Computed values

Within WC, Y substituting for Cd in CaCdF4 (P4/mmm) (1 in 4) (remark: doubtful: it includes the strain energy of another functional's geometry) is found to have a substitution energy E_sub of -5.48 eV.

An Au dopant on an Ag site in intermetallic Na₃AgIn₂ (Fd3̄m) (1 in every 4 substituted) was studied in DFT (PBEsol), where its substitution energy E_sub equals -0.57 eV.

An I dopant on a S site in ordered HgS₀.₂₅Te₀.₇₅ (I4̄2m) (1 in every 4 substituted) was studied in DFT-LDA (remark: doubtful), where its substitution energy E_sub equals 0.03 eV.

Within DFT (PBEsol), an In dopant on an Al site (site 3 of 4) in ordered AlP₀.₇₅As₀.₂₅ (R3m) (1 in every 16 substituted) (remark: doubtful: it includes the strain energy of another functional's geometry) is found to have a substitution energy E_sub of 0.77 eV.

A Ga dopant on a Si site in WSiGe (Cmmm) (1 in every 12 substituted) was studied in DFT (PBE) (remark: doubtful: it includes the strain energy of another functional's geometry), where its substitution energy E_sub equals 0.33 eV.

Within DFT (PBE), C substituting for N (next to 6 Ti) in Ti2NbN3 (P-3m1) (1 in 12) is found to have a substitution energy E_sub of 1.45 eV.

S substituting for Se (site 7 of 7) in BaGa4Se7 (Pc) (1 in 14) was studied in PBE+D4 (remark: doubtful: it includes the strain energy of another functional's geometry), where its substitution energy E_sub equals -0.37 eV.

A Cd dopant on an Al site (6-fold site) in YAl₃N₄ (yttrium aluminum nitride) (C2/m) (1 in every 12 substituted) was studied in DFT (PBEsol) (remark: doubtful: it includes the strain energy of another functional's geometry), where its substitution energy E_sub equals 4.55 eV.